Simulation summary

Compound & Symmetry & Case & Functional & Remark & Result \\
\hline
CdBeS2 & I-42d & Cl on S's site & r²SCAN with HSE06 band edges & further charges may be stable & (+/-) transition level above the valence band 3.12 eV; (+/-) transition level below the conduction band 0.41 eV \\
trigonal ordered Mg0.125Zn0.875O & P3m1 & O_i & HSE06 hybrid DFT & - & (+/0) donor level above the valence band 0.25 eV; (+/0) donor level below the conduction band 2.56 eV; (0/2-) transition level above the valence band 2.67 eV; (0/2-) transition level below the conduction band 0.15 eV \\